First-principles data

At the HSE06 level, a film with its surfaces parallel to the (110) planes of Zr5In3 (t_film ≈ 8 Å, surface ∥ parent {101}_tet, Sn replacing the outermost In) shows a density of states within about 0.2 eV of the Fermi level of 0.820 states/eV per atom.

At the PBEsol level, the (110) cubic NbW2Mo surface (space group F-43m) (film thickness 11.2 Å) (remark: doubtful) shows a density of states within about 0.2 eV of the Fermi level of 0.679 states/eV per atom.